HSE06 predicts that the (100) Ga2NP surface [Pmn21, #31] (7.0 Å thick film) has an electron affinity of 3.21 eV.

PBEsol gives ordered GeS0.5Se0.5 [Cm, #8] a minimum nearest-neighbour distance of 2.565 angstrom.

PET-MAD-S 1.6 (machine-learned potential) gives the (010) surface of IrMoO5 [Amm2] (3.9 Å film) a surface energy γ of 0.65 J m-2.

PBE+D3(BJ) predicts that a sheet of In2Sb2S3Te3 [Cm] (2 layers) (remark: doubtful) has an electron affinity of 4.90 eV.

r²SCAN predicts that the point defect Ga_Ge in MgCoGeO4 [Imma, #74] (1 out of 4) (remark: doubtful) has a net spin magnetisation per cell of 0.000 μ_B and a maximum local spin moment of 2.555 μ_B.

PBEsol predicts that a freestanding sheet of In5GaSe6 has a calculated band gap E_g of 1.64 eV.

PBEsol predicts that ordered Mg0.25Hg0.75S [P3m1, #156] has a crystal density of 6.349 g/cc, an average distance from each atom to its closest neighbor of 2.509 angstrom, a length of lattice vector a of 4.129 angstrom, a lattice parameter c of 13.37 angstrom and an average distance from S to the nearest atom of 2.502 angstrom.

r²SCAN+rVV10 predicts that ScLaBiFeO6 [R3, #146] (remark: not the ground state; doubtful) has an orientationally averaged effective hole mass (harmonic average) of 1.891 m_e.

MACE-MPA-0 (machine-learned potential) predicts that Ba2TiMnO6 [P4/mmm, #123] (remark: not the ground state) has a bulk modulus of 150 GPa.

PBE gives the point defect I_Te (3-fold site) in Ni5Te8 [P-3m1, #164] (I doping level: 6.25%) a D(E) averaged from about 0.4 eV below to about 0.4 eV above E_F of 0.625 states/eV per atom.

PBE+D3(BJ) gives the neutral point defect Va_S (next to 3 V) in WVS4 [P-6m2, #187] (24-atom supercell, elemental reference states) a defect formation energy of 2.05 eV.

PBE predicts that the (11-20) PdNi surface [R-3m, #166] (5.3 Å thick film) has a net magnetic moment μ of 0.57 μB/atom.

PBE+D3 gives the (100) ordered HgS0.2Te0.8 surface [Imm2, #44] (9.1 Å thick film) an electron affinity of 4.03 eV.

PW91 gives a freestanding sheet of Zr3TaTe8 [P2/m, #10] (1 monolayer) (remark: doubtful) a D(E) averaged from about 0.2 eV below to about 0.2 eV above E_F of 0.484 states/eV per atom.

PBE gives the (100) surface of WCrSi4 [Cmmm] (4.5 Å film) (remark: doubtful) a surface energy γ of 2.04 J m-2.

rev-vdW-DF2 gives GST124 (GeSb2Te4) [R3m, #160] a length of lattice vector a of 4.281 angstrom and a lattice parameter c of 41.26 angstrom.